Simulation summary

Task: estimate the r²SCAN result for Sr2RbCsCl6 (Cmmm, #65) (remark: doubtful: the cell and its end members may not have kept one structure).
Answer: energy of mixing from CsSrCl3 and RbSrCl3 in the P4/mbm structure 1.798 meV/atom